Simulation summary

| formula | space group | functional | remark | excess enthalpy over a mechanical mixture of Pnma Sb2Se3 and Pnma As2Se3 [meV atom⁻¹] |
|---|---|---|---|---|
| Sb3As5Se12 | Pm, No. 6 | r²SCAN+rVV10 | doubtful: it includes the strain energy of another functional's geometry | 13.30 |